First-principles data

Task: estimate the DFT-HSE06 result for tetragonal AgInGeS4 (space group No. 82).
Answer: calculated band gap 2.76 eV

Q: What does DFT-HSE06 give for rhombohedral Li2PuAu2Sb2 (space group No. 166)?
A: The calculated band gap is 0.00 eV.